DFT results

compound; space group; system; functional; remark; result
amorphous HfO2 surface with OH at an areal density of 6.7 nm⁻²; -; Mg atom (bonded to 6 C, and to 2 O of the surface) of intact adsorbed MgCp2, coverage 0.84 × 10¹⁴ cm⁻²; HSE06 ΔSCF on r²SCAN+rVV10 geometries; "not checked against measurements; one small patch, and a learned potential made the glass; partly dissociated, with a bond stretched by over 18%"; core-level Mg 2p3/2 binding-energy shift (relative to Mg bonded to 10 C in gaseous MgCp2) -1.96 eV
amorphous In-Zn-O with In:Zn = 1:1; -; "O atom (neighbours Zn at 1.96 Å (which has 4 O), In at 2.08 Å (6 O), In at 2.17 Å (5 O), Zn at 2.31 Å (5 O); 2.68 Å from the defect) at an O vacancy (charge 0; the missing O was bonded to 2 In and 1 Zn; nearest metals In at 1.7 Å, Zn at 1.7 Å, In at 1.8 Å, Zn at 3.4 Å and Zn at 3.5 Å)"; LAK ΔSCF on r²SCAN geometries; "not checked against measurements; a learned potential made the glass"; core-level O 1s binding-energy shift (relative to its element's mean in the defect-free film) -0.37 eV
wurtzite ZnO with Na on 8.33% of the cation sites and Y on 8.33% of the cation sites; -; stress-free, one quasi-random Zn40Na4Y4O48 cell, single domain; DFT-HSE06; not checked against measurements; "piezoelectric constant e33 1.44 C/m²; piezoelectric constant e31 -0.67 C/m²; piezoelectric constant e15 -0.42 C/m²; piezoelectric constant e31,f of a clamped film -1.52 C/m²"
ScF3(100) (5-fold-coordinated site); -; reaction Sc* + 3 F* + pyridine(g) → Sc vacancy + ScF3(py)(g) (py = pyridine) at a top Sc atom (originally bonded to 5 F), surface area of 1.62 nm² per cell; r²SCAN+rVV10; "not checked against measurements; the vacancy's form may be peculiar to r2SCAN+rVV10"; overall reaction energy per atom removed 3.80 eV
free-standing (001) slab of polar orthorhombic (Pca21) Hf0.5Zr0.5O2 with 6 cation layers; -; polar axis c, Hf and Zr in alternate planes, with 1 × (O²⁻ added on the positive face and O²⁻ taken off on the negative face) per 26 Å² cell, faces named by its polarization as cut; LDA on r²SCAN+rVV10 geometries; "not checked against measurements; the film left that phase as it relaxed, and what it became depends on the search"; "excess energy per surface area (mean of both faces, relative to the crystal) 1.731 J/m²; energy relative to the bulk monoclinic (P21/c) phase 520.1 meV per cation; vacuum level at the polarization's positive face minus that at its negative face 0.00 eV"
Sn on S's site in free-standing monolayer 1T-SnS2; -; -; DFT-HSE06; such sites, shapes and spins missed their lab check; "net spin moment (charge +2) 0.0 μB; net spin moment (charge +1) 1 μB; net spin moment (charge 0) 0.0 μB; net spin moment (charge -1) 1 μB; net spin moment (charge -2) 0.0 μB"
amorphous porous organosilicate (SiCOH) with a 2:3 molar ratio of methyl groups to silicon (Si27C18O45H54 structural model); -; one CO molecule, lowest-energy site in one cell, centered 2.65 Å from the nearest atom of the pristine glass, shortest contact O–H 2.78 Å; PBE0-D3(BJ) on r²SCAN+rVV10 geometries; "not checked against measurements; the glass is a bond-switching model"; solution energy (from the free gas, negative if bound) -0.22 eV
formation of AlCl2 and SiH3Cl from AlCl3 and SiH3 via gas-phase abstraction; -; -; PW6B95-D3(BJ)//ωB97X-D3(BJ); -; reaction enthalpy at 298 K 21.7 kJ/mol
MoN; Pnma; Mo migration by the vacancy mechanism, self-diffusion, axes b < c < a; DFT-r2SCAN; "not checked against measurements; the perfect host can distort, which makes this less sure; a lower path may be missing; activation energies built on it missed their lab check"; migration barrier (in all three dimensions) 2.62 eV
Pd2Si; P-62m; free-standing 0.96 nm diameter [0001] nanowire, 18 atoms per repeat, as Pd12Si6; RPBE on rescaled r²SCAN geometries; not checked against measurements; "excess energy over the bulk crystal (0 K) 0.523 eV/atom; excess energy per nominal surface area (0 K) 1.39 J/m²"
diamond (carbon); -; W_C, neutral defect with 2 unpaired electrons; DFT-PBEsol; from a small supercell, whose images affect the defect strongly; "distance from W to C (the 4 nearest C) 1.87 Å; stretching force constant between W and C (the 4 nearest C) 35.7 eV/Å²"
ruthenium diboride; Pmmn, #59; r2SCAN-relaxed structure, a < c < b; DFT-PBEsol; -; "product ρλ of resistivity and mean free path (constant mean free path, along a) 24.6 ×10⁻¹⁶ Ω m²; product ρλ of resistivity and mean free path (constant mean free path, along b) 13.7 ×10⁻¹⁶ Ω m²; product ρλ of resistivity and mean free path (constant mean free path, along c) 23.0 ×10⁻¹⁶ Ω m²; product ρλ of resistivity and mean free path (constant mean free path, from the conductivity's mean over directions) 19.1 ×10⁻¹⁶ Ω m²"
step HF* + O* → OH* + F* on the (110) facet of W; -; -; harmonic transition-state theory on rev-vdW-DF2; this method missed its lab check on barriers; "log10 of the forward rate constant in s⁻¹ (200 °C, per site at unit coverages) 11.8; log10 of the forward rate constant in s⁻¹ (300 °C, per site at unit coverages) 11.7; log10 of the forward rate constant in s⁻¹ (400 °C, per site at unit coverages) 11.7; log10 of the backward rate constant in s⁻¹ (300 °C, per site at unit coverages) 10.4"
SeH⁺ formation from gas-phase SeHI (e⁻ + SeHI → SeH⁺ + I + 2e⁻); -; -; CCSD(T)//ωB97X-D3(BJ); not checked against measurements; thermochemical threshold energy at 0 K 11.41 eV
gaseous TiCl2(NEt2)⁻; -; triplet, anion of: dichloro(diethylamido)titanium; B2GP-PLYP-D3(BJ)//ωB97X-D3(BJ); the singlet is spin-contaminated, so the true gap may differ much; electronic energy of the singlet relative to the triplet 0.30 eV
palladium; Fm-3m, #225; ISF lying in the (111) plane, ε_zz = +3% (z ∥ plane normal), enthalpy at the corresponding fixed σ_zz; RPBE on r²SCAN geometries; not checked against measurements; fault energy 94.8 mJ/m²